compound  space group  theory  magnetic moment [Bohr magnetons per atom]
BeNiY₂Si₂  Pmm2  r2SCAN meta-GGA  0.00